Computed values

Within AMSET without the carriers' screening of phonons (r2SCAN's bands fitted to HSE06's, with spin-orbit coupling), Bi6MoO12 [R-3] is found to have a share of polar phonons in the pure crystal's scattering of electrons at 900 K of 99 %, a ratio of the best axis's peak power factor with electrons at 900 K by AMSET to the worst axis's at that doping of 2.5, a peak power factor with electrons at 900 K by AMSET along the best axis of 4.2 μW/(cm K²), a conductivity with 10¹⁹ electrons per cm³ at 900 K by AMSET of 2 S/cm and a mobility with 10¹⁹ electrons per cm³ at 900 K by AMSET of 1 cm²/(V s).